First-principles data

compound & case & functional & remark & factor by which the reverse reaction is faster with hydrogen than with deuterium at 125 °C & factor by which the reverse reaction is faster with hydrogen than with deuterium at 400 °C \\
\hline
oxygen vacancy (V_O) in the vicinity of the HfO2/GaN(0001) interface & 3.0 Å into the amorphous HfO2 from interface 1, the Ga face, (0001), of GaN against HfO2, total charge +1, reaction: H in the O vacancy → the vacancy + H on a nearby anion & r2SCAN + harmonic transition-state theory & one path at one site in one model; the products have a lower arrangement; only H's modes are counted, with one too many at the saddle; no tunnelling; not checked against measurements & 1.7 & 1.3 \\
structural model 2 of the Si(001)/SiO2 interface & Si dangling bond (backed by three Si, a centre of the Pb family) near the interface, 1.2 Å into the Si from interface 2, total charge 0, reaction: Si-H + NH3 → Si-NH2 + H2 & r2SCAN + harmonic transition-state theory & one path at one site in one model; the bonds that change differ from those named; the products have a lower arrangement; only H's modes are counted; no tunnelling; not checked against measurements & 2.4 & 2.1 \\
O vacancy near the GeO2/Ge(001) interface (model 2) & 1.5 Å into the Ge from interface 1, total charge 0, reaction: Ge-Ge + H2O → Ge-OH + H-Ge & r2SCAN + harmonic transition-state theory & one path at one site in one model; the products have a lower arrangement; only H's modes are counted; no tunnelling; not checked against measurements & 2.1 & 1.7 \\
Si2=N• dangling bond near the Si2N2O/Si(001) interface & 3.2 Å into the amorphous Si2N2O from interface 2, total charge 0, reaction: N• + H2 → N-H + H & r2SCAN + harmonic transition-state theory & one path at one site in one model; only one step of a longer route, starting from an intermediate; only H's modes are counted; no tunnelling; not checked against measurements & 2.0 & 1.8 \\
V_O near the a-HfO2/a-SiO2 interface, model 2 & 1.2 Å into the amorphous SiO2 from interface 1, total charge 0, reaction: Si-Si + HF → Si-F + H-Si & r2SCAN + harmonic transition-state theory & one path at one site in one model; an end point may not be fully relaxed; may include a change elsewhere in the stack; the products have a lower arrangement; only H's modes are counted; no tunnelling; not checked against measurements & 2.6 & 1.9 \\